Computed values

Compound & System & Functional & Remark & ⁶⁷Zn NMR quadrupolar coupling parameter C_Q [MHz] & Asymmetry parameter η of the electric field gradient tensor \\
\hline
amorphous InZnO_x (In/Zn = 1/2) & Zn atom (bonded to 4 O; 2.63 Å from the defect) at interstitial H (charge -1; as a hydroxyl; nearest metals Zn at 2.2 Å, In at 2.5 Å, Zn at 2.5 Å, Zn at 2.6 Å and Zn at 2.7 Å) & r2SCAN meta-GGA & such values missed their lab check; a learned potential made the glass; it may ionize in a larger cell; metals trap two of the electrons, and in HSE06 such forms are almost never as stable as charge +1; includes a lasting rearrangement of the glass & 22.2 & 0.59 \\